HSE06-D3(BJ)//r2SCAN+rVV10 predicts that the etch step (*Ge)2(*GeCl)SiCl + Cl2(g) → (*Ge)(*GeCl)SiCl2 + *GeCl (Cl2 breaking the Si-Ge back bond; Ge in place of three of the site's Si neighbours) on Cl-Si(100) surface (2×1, 1 Cl on each dimer atom) (1.18 nm² cell) (remark: its k-points omit Γ, so the gap may be too wide) has a computed initial thin-slab band gap including surface states of 1.95 eV, an energy of the highest occupied state of the initial slab, referenced to vacuum of -6.55 eV, a position of the slab's lowest empty level prior to reaction, with the vacuum level set to zero of -4.60 eV, a computed E_g (thin slab with surface states, after the step, any gaseous product desorbed) of 2.03 eV, an E_HOMO of the reacted slab (E_vac = 0, any gas product removed) of -6.59 eV and a lowest unoccupied orbital energy ε_LUMO of the slab relative to E_vac (post-step, any volatile product removed) of -4.56 eV. HSE06-D3(BJ)//r2SCAN+rVV10 gives the etch step (*Ge)GeH3 → *GeH + GeH2(g) (GeH2 leaving) on (111) surface of germanium with every outermost atom terminated by a single hydrogen atom (1.25 nm² cell) (remark: its k-points omit Γ, so the gap may be too wide; the saddle covers only part of the step) a computed transition-state bandgap of the thin slab with surface states of 1.83 eV. HSE06-D3(BJ)//r2SCAN+rVV10 predicts that the etch step (*O)3SiF + HF(g) + H2O(g) → (*O)2SiF2 + *OH + H2O(g) (HF breaking the Si-O back bond, with H2O as the proton's relay; biaxially strained by +2%) on (101)-oriented α-cristobalite SiO2 with 4.9 single surface silanol groups per square nanometer (1.70 nm² cell) has a computed initial thin-slab band gap including surface states of 7.63 eV, an energy of the highest occupied state of the initial slab, referenced to vacuum of -9.05 eV, a position of the slab's lowest empty level prior to reaction, with the vacuum level set to zero of -1.42 eV, a computed transition-state bandgap of the thin slab with surface states of 7.04 eV, a computed E_g (thin slab with surface states, after the step, any gaseous product desorbed) of 7.58 eV and an E_HOMO of the reacted slab (E_vac = 0, any gas product removed) of -8.96 eV.